Computed values

Crystal, Case, Functional, Remark, Result
ordered PtSe0.25S1.75, 2D sheet, HSE06, doubtful, electron affinity (EA) 4.49 eV
β-hafnium nitride iodide, "2D sheet, 1 layer", PET-OMat-S+D3(BJ) (machine-learned potential), -, cleavage energy E_cl 0.38 J/m^2